TiWPt2Si4 [P4/mmm, tetragonal], neutral vacant Pt site (next to 2 Pt, 8 Si and 4 W), 32-atom cell, from the pure elements
functional: HSE06
remark: doubtful: it includes the strain energy of another functional's geometry
formation energy: 2.05 eV

Ca9Ag18CdGa17 [I4mm, tetragonal]
functional: WC
density of states within about 0.4 eV of the Fermi level: 0.484 states/eV per atom

SnSi2Ge3 [Pmm2, orthorhombic], Ga at the Sn position (site 2 of 2), 1 in 8
functional: HSE06
calculated widest gap near the Fermi level: 0.329 eV
calculated gap between filled and empty levels: 0.000 eV

MgAcReO6 [P312, trigonal], (11-20) surface, 10.5 Å film
functional: r2SCAN
surface energy: 1.03 J/m²

Cu4ZnCdPb2Te8 [Amm2]
functional: r2SCAN
remark: doubtful: it includes the strain energy of another functional's geometry
formation energy: -0.24 eV per atom

BiAlTe3 [P21/m, monoclinic], (010) surface, 12.4 Å film
functional: HSE06
calculated band gap: 1.71 eV

TiVMo2N4 [P-6m2, hexagonal], (11-20) surface, 4.2 Å film
functional: PBEsol+DMFT
largest lasting moment of a d shell in the paramagnet: 0.284 μB
largest instantaneous moment of a d shell: 1.763 μB
mass enhancement of the quasiparticles: 1.261

CdZn3S2Te2 [Pm]
functional: DSH
calculated widest gap near the Fermi level: 1.713 eV
calculated gap between filled and empty levels: 1.713 eV

In2Al4N3P3 [P1, triclinic], Sn at the In position (site 1 of 2), 1 in 4
functional: r2SCAN
density of states within about 0.4 eV of the Fermi level: 0.129 states/eV per atom

In2GaP2As [Cm, monoclinic], (010) surface, 8.2 Å film
functional: HSE03
calculated smallest direct gap: 1.806 eV

ZnSe [Pmmn, orthorhombic]
functional: r2SCAN+D3(BJ)
calculated band gap: 1.87 eV
expt.: ZnSe (F-43m): band gap 2.58 eV (298 K, direct)

CaAg2 [Imma, orthorhombic], neutral Ag antisite on the Ca site, 24-atom cell
functional: r2SCAN+D4
density of states within about 0.4 eV of the Fermi level: 0.362 states/eV per atom

Y3Ru2In [P4/mmm], (110) surface, 9.7 Å film
functional: HSE06
remark: doubtful: it includes the strain energy of another functional's geometry
surface energy: 1.48 J/m²

Hf5ZrC3N3 [P3m1, trigonal], Mo at the Hf position (site 3 of 5), 1 in 15
functional: r2SCAN
density of states within about 0.4 eV of the Fermi level: 0.217 states/eV per atom

InGa5P2As4 [Cm, monoclinic], neutral vacant As site (site 4 of 4), 36-atom cell
functional: r2SCAN
calculated widest gap near the Fermi level: 0.340 eV
calculated gap between filled and empty levels: 0.000 eV

La3Ru2Sn7 [P2/m, monoclinic], As at the Sn position (site 2 of 4), 1 in 14
functional: BEEF-vdW
density of states within about 0.4 eV of the Fermi level: 0.664 states/eV per atom

PtAu3 [P-6m2]
functional: r2SCAN
formation energy: 0.03 eV per atom

CsZnAs [P-6m2, hexagonal]
functional: r2SCAN
electron effective mass: 0.09 electron masses

Co2AuSi4 [R-3m, rhombohedral]
functional: vdW-DF3-opt2
density of states within about 0.4 eV of the Fermi level: 0.395 states/eV per atom

BaSr2Sc2O6 [I4/mmm], (101) surface, 4.0 Å film
functional: SevenNet-l3i5 (machine-learned potential)
surface energy: 0.63 J/m²

Mg2RuGa3 [R-3m, rhombohedral], Zn at the Ga position, 1 in 12
functional: r2SCAN
lattice constant a: 5.225 Å
lattice constant c: 12.44 Å
mean distance from the doped site to its 12 nearest neighbours: 2.803 Å
change in volume per atom: -0.352 %

Hf2Sn2S7Se [Pm], Bi substituting for Sn (next to 4 S and 2 Se), 1 in 4
functional: rVV10
remark: doubtful
substitution energy: 0.76 eV

Rb2LiRhH6 [P-3m1, trigonal], (11-20) surface, 11.8 Å film
functional: r2SCAN+D3(BJ)
electron affinity: 1.27 eV

Ca6Pd5Ag [Cmmm], neutral Pd vacancy (site 3 of 3), 36-atom cell
functional: r2SCAN
density of states within about 0.4 eV of the Fermi level: 0.339 states/eV per atom

AuSb [Pnma, orthorhombic], Bi at the Sb position, 1 in 16
functional: PBEsol
lattice constant a: 8.216 Å
lattice constant b: 3.822 Å
lattice constant c: 5.593 Å
mean distance from the doped site to its 6 nearest neighbours: 2.945 Å
change in volume per atom: 0.525 %

Ag2SbF8 [C2/m, monoclinic], (100) surface, 10.0 Å film
functional: PBEsol
work function: 6.98 eV

AgIn8 [I4/mmm, tetragonal], (100) surface, 4.9 Å film
functional: r2SCAN
surface energy: 0.48 J/m²

FeNi5 [P4/mmm]
functional: r2SCAN
formation energy: -0.03 eV per atom

ZrGeO4 [P4/nbm, tetragonal]
functional: SCAN
remark: doubtful: it includes the strain energy of another functional's geometry
energy of mixing from GeO2 and ZrO2 in the Pbcn structure: -6.135 meV/atom

Cd4HgS4Te [Imm2, orthorhombic], (100) surface, 8.5 Å film
functional: r2SCAN
ionization energy: 5.54 eV

Zr2WVC4 [R3m, rhombohedral]
functional: PET-OMAD-S (machine-learned potential)
remark: without LO-TO splitting
highest zone-center phonon: 712 cm⁻¹

Ge2Si5C [Cm], (010) surface, 5.5 Å film
functional: PET-OMat-S (machine-learned potential)
remark: doubtful: the cells may differ in a second way, such as a distortion that only some of them made, so their differences needn't come from the stated change
surface energy: 0.97 J/m²